Calculated properties

The (1 1 2) surface of La₂MnPt₃Si₄ (lanthanum manganese platinum silicide) (P4̄m2, no. 115) (top layer Pt, then Si) was studied in r2SCAN, where its tensile surface stress averaged over directions equals 1.3 N/m.